r²SCAN+D4 gives the (11-20) surface of RbKAg2Te2 (P-3m1) (11.8 Å film) an E_vac − E_VBM of 4.48 eV.
PET-OMat-S (machine-learned potential) gives Ga3FeNb2 (P63/mmc) a bulk elastic modulus of 145 GPa.
GGA-PBEsol predicts that neutral antisite indium on the copper sublattice (site 1 of 2) in GaInCu6 (P-6m2) (24-atom cell, from the pure elements) has an E_f of 0.92 eV.
r²SCAN+rVV10 gives a (110) slab of Ga2GeTe (I-42d) (4.2 Å film) (remark: doubtful: it includes the strain energy of another functional's geometry) a surface energy γ of 0.60 J/m2.